The (100) surface of β-BiFeO3 was studied in band alignment (HSE06, as a correction to r2SCAN+U+rVV10) (remark: about 0.4 eV less on a face of like energy), where its barrier for holes from CdTe by HSE06 at the most stable face equals 0.65 eV and its limiting barrier from CdTe by HSE06 equals 0.65 eV.